Calculated properties

Y2I3 in C2/m, La_Y (9-fold site), 1-in-12 replacement by rVV10 → substitution energy 0.0 eV
CdCuAgSiTe4 in I-4, Au_Cd, 1-in-5 replacement by AM05 (remark: doubtful: it includes the strain energy of another functional's geometry) → substitution energy 0.8 eV